With HSE06 on r2SCAN geometries, we obtain for the O atom (of those within 4 Å) whose 1s level changes most at interstitial H (charge -1) in amorphous mixed oxide of indium, gallium and zinc in the atomic proportions 1:1:4 (remark: such values missed their lab check; a learned potential made the glass; some sites include a lasting rearrangement of the glass; most sites probably have a lower form) a mean absolute ¹⁷O NQCC (C_Q) of 24 oxygen sites of 3.50 MHz, a ¹⁷O NMR quadrupolar coupling magnitude abs(C_Q), lowest of 24 sites of 0.96 MHz, a max abs(C_Q) of ¹⁷O over 24 sites of 5.08 MHz, a 1σ spread in the magnitude of C_Q(¹⁷O) across 24 sites of 1.14 MHz, a 3-site mean of the magnitude of C_Q = eQV_zz/h for O-17 bound to 1 Ga and 3 Zn of 2.66 MHz and a ¹⁷O NQCC magnitude abs(C_Q), averaged over the 3 sites where it is bonded to 1 In, 1 Ga and 1 Zn of 4.66 MHz.
Calculations on the O atom (of those within 4 Å) whose 1s level changes most at an O vacancy holding two H (charge 0) in a-Ga-Zn-O (cation ratio Ga:Zn = 1:5) with r2SCAN (remark: such values missed their lab check; a learned potential made the glass; most sites include a lasting rearrangement of the glass) yield a mean absolute ¹⁷O NQCC (C_Q) of 8 oxygen sites of 3.82 MHz, a ¹⁷O NMR quadrupolar coupling magnitude abs(C_Q), lowest of 8 sites of 1.32 MHz, a max abs(C_Q) of ¹⁷O over 8 sites of 5.45 MHz, a 1σ spread in the magnitude of C_Q(¹⁷O) across 8 sites of 1.37 MHz, a 3-site mean of the magnitude of C_Q = eQV_zz/h for O-17 bound to 1 Ga and 2 Zn of 4.63 MHz and a ⟨abs(C_Q)⟩ of ¹⁷O over 3 sites bonded to 3 Zn of 4.37 MHz.
With HSE06 on r2SCAN geometries, we obtain for a hydroxyl's O at interstitial H (charge +1) in amorphous InGaZnO4 of low density (5.24 g/cm³) (remark: such values missed their lab check; a learned potential made the glass; some sites aren't minima in HSE06; some sites include a lasting rearrangement of the glass) a 5-site mean of the magnitude of C_Q = eQV_zz/h for O-17 bound to 1 In and 1 Ga of 6.67 MHz and a ⟨abs(C_Q)⟩ of ¹⁷O over 3 sites bonded to 3 Zn of 5.81 MHz.
With LAK on r2SCAN geometries, we obtain for a hydroxyl's O at an O vacancy holding two H (charge +2) in amorphous mixed oxide of indium, gallium and zinc in the atomic proportions 2:3:1 (remark: such values missed their lab check; a learned potential made the glass; some sites include a lasting rearrangement of the glass) a mean absolute ¹⁷O NQCC (C_Q) of 8 oxygen sites of 6.16 MHz, a ¹⁷O NMR quadrupolar coupling magnitude abs(C_Q), lowest of 8 sites of 5.19 MHz, a max abs(C_Q) of ¹⁷O over 8 sites of 7.08 MHz and a 1σ spread in the magnitude of C_Q(¹⁷O) across 8 sites of 0.66 MHz.
With LAK on r2SCAN geometries, we obtain for the O atom (of those within 4 Å) whose 1s level changes most at an O vacancy (charge +2) in amorphous In-Ga-Zn oxide (In:Ga:Zn = 1:4:1) (remark: such values missed their lab check; a learned potential made the glass; most sites include a lasting rearrangement of the glass) a mean absolute ¹⁷O NQCC (C_Q) of 34 oxygen sites of 4.52 MHz, a ¹⁷O NMR quadrupolar coupling magnitude abs(C_Q), lowest of 34 sites of 2.03 MHz, a max abs(C_Q) of ¹⁷O over 34 sites of 7.10 MHz, a 1σ spread in the magnitude of C_Q(¹⁷O) across 34 sites of 1.24 MHz, a 4-site mean of the magnitude of C_Q = eQV_zz/h for O-17 bound to 2 Ga and 1 Zn of 5.19 MHz and a ⟨abs(C_Q)⟩ of ¹⁷O over 11 sites bonded to 3 Ga of 5.17 MHz.
Calculations on the O atom (of those within 4 Å) whose 1s level changes most at an O vacancy (charge +2) in amorphous mixed oxide of indium, gallium and zinc in the atomic proportions 5:1:6 with LAK on r2SCAN geometries (remark: such values missed their lab check; a learned potential made the glass; some sites aren't minima in HSE06; some sites include a lasting rearrangement of the glass) yield a mean absolute ¹⁷O NQCC (C_Q) of 28 oxygen sites of 3.06 MHz, a ¹⁷O NMR quadrupolar coupling magnitude abs(C_Q), lowest of 28 sites of 0.95 MHz, a max abs(C_Q) of ¹⁷O over 28 sites of 5.49 MHz, a 1σ spread in the magnitude of C_Q(¹⁷O) across 28 sites of 1.28 MHz, a 3-site mean of the magnitude of C_Q = eQV_zz/h for O-17 bound to 2 In and 1 Zn of 4.20 MHz and a ⟨abs(C_Q)⟩ of ¹⁷O over 3 sites bonded to 4 In of 2.46 MHz.
With r2SCAN, we obtain for a hydroxyl's O at interstitial H (charge -1; with two electrons trapped on metals) in amorphous mixed oxide of indium, gallium and zinc in the atomic proportions 3:1:2 (remark: such values missed their lab check; a learned potential made the glass; most sites may ionize in a larger cell; some sites aren't minima in HSE06; some sites include a lasting rearrangement of the glass; most sites are probably less stable than at charge +1) a mean absolute ¹⁷O NQCC (C_Q) of 28 oxygen sites of 5.68 MHz, a ¹⁷O NMR quadrupolar coupling magnitude abs(C_Q), lowest of 28 sites of 3.00 MHz, a max abs(C_Q) of ¹⁷O over 28 sites of 7.74 MHz, a 1σ spread in the magnitude of C_Q(¹⁷O) across 28 sites of 0.98 MHz, a 8-site mean of the magnitude of C_Q = eQV_zz/h for O-17 bound to 2 In and 1 Zn of 5.72 MHz and a 5-site mean of the magnitude of C_Q = eQV_zz/h for O-17 bound to 1 In and 1 Ga of 6.75 MHz.
With HSE06 on r2SCAN geometries, we obtain for the O atom (of those within 4 Å) whose 1s level changes most at an O vacancy (charge +2) in amorphous mixed oxide of indium, gallium and zinc in the atomic proportions 3:1:1 (remark: such values missed their lab check; a learned potential made the glass; some sites aren't minima in HSE06; some sites include a lasting rearrangement of the glass) a mean absolute ¹⁷O NQCC (C_Q) of 34 oxygen sites of 3.72 MHz, a ¹⁷O NMR quadrupolar coupling magnitude abs(C_Q), lowest of 34 sites of 1.26 MHz, a max abs(C_Q) of ¹⁷O over 34 sites of 7.18 MHz, a 1σ spread in the magnitude of C_Q(¹⁷O) across 34 sites of 1.52 MHz and a ¹⁷O NQCC magnitude abs(C_Q), averaged over the 5 sites where it is bonded to 2 In, 1 Ga and 1 Zn of 3.14 MHz.
With r2SCAN, we obtain for the O atom (of those within 4 Å) whose 1s level changes most at an O vacancy holding one H (charge -1; with two electrons trapped on metals) in Ga2O3 with an amorphous structure (remark: such values missed their lab check; a learned potential made the glass; some sites aren't minima in HSE06; some sites include a lasting rearrangement of the glass) a mean absolute ¹⁷O NQCC (C_Q) of 27 oxygen sites of 5.10 MHz, a ¹⁷O NMR quadrupolar coupling magnitude abs(C_Q), lowest of 27 sites of 2.84 MHz, a max abs(C_Q) of ¹⁷O over 27 sites of 7.38 MHz, a 1σ spread in the magnitude of C_Q(¹⁷O) across 27 sites of 0.98 MHz, a ⟨abs(C_Q)⟩ of ¹⁷O over 4 sites bonded to 2 Ga of 5.09 MHz and a ⟨abs(C_Q)⟩ of ¹⁷O over 22 sites bonded to 3 Ga of 5.20 MHz.
Calculations on the O atom (of those within 4 Å) whose 1s level changes most at an O vacancy (charge 0) in a-In-Ga-O (cation ratio In:Ga = 1:2) with LAK on r2SCAN geometries (remark: such values missed their lab check; a learned potential made the glass; some sites may ionize in a larger cell; some sites include a lasting rearrangement of the glass) yield a mean absolute ¹⁷O NQCC (C_Q) of 33 oxygen sites of 4.36 MHz, a ¹⁷O NMR quadrupolar coupling magnitude abs(C_Q), lowest of 33 sites of 1.60 MHz, a max abs(C_Q) of ¹⁷O over 33 sites of 6.86 MHz, a 1σ spread in the magnitude of C_Q(¹⁷O) across 33 sites of 1.23 MHz, a ⟨abs(C_Q)⟩ of ¹⁷O over 4 sites bonded to 3 Ga of 5.13 MHz and a 9-site mean of the magnitude of C_Q = eQV_zz/h for O-17 bound to 2 In and 1 Ga of 4.22 MHz.
With HSE06 on r2SCAN geometries, we obtain for a hydroxyl's O at interstitial H (charge -1; with two electrons trapped on metals) in a-In-Zn-O (cation ratio In:Zn = 2:1) (remark: such values missed their lab check; a learned potential made the glass; most sites may ionize in a larger cell; some sites aren't minima in HSE06; most sites include a lasting rearrangement of the glass; most sites are probably less stable than at charge +1) a mean absolute ¹⁷O NQCC (C_Q) of 33 oxygen sites of 5.43 MHz, a ¹⁷O NMR quadrupolar coupling magnitude abs(C_Q), lowest of 33 sites of 4.10 MHz, a max abs(C_Q) of ¹⁷O over 33 sites of 7.49 MHz, a 1σ spread in the magnitude of C_Q(¹⁷O) across 33 sites of 0.79 MHz, a ⟨abs(C_Q)⟩ of ¹⁷O over 6 sites bonded to 2 In of 5.58 MHz and a 7-site mean of the magnitude of C_Q = eQV_zz/h for O-17 bound to 2 In and 1 Zn of 5.27 MHz.
With LAK on r2SCAN geometries, we obtain for a hydroxyl's O at interstitial H (charge -1; with two electrons trapped on metals) in a-In-Zn-O (cation ratio In:Zn = 1:2) (remark: such values missed their lab check; a learned potential made the glass; most sites may ionize in a larger cell; most sites include a lasting rearrangement of the glass; most sites are probably less stable than at charge +1) a 8-site mean of the magnitude of C_Q = eQV_zz/h for O-17 bound to 1 In and 2 Zn of 5.80 MHz, a ⟨abs(C_Q)⟩ of ¹⁷O over 3 sites bonded to 2 Zn of 5.78 MHz and a ⟨abs(C_Q)⟩ of ¹⁷O over 7 sites bonded to 3 Zn of 6.13 MHz.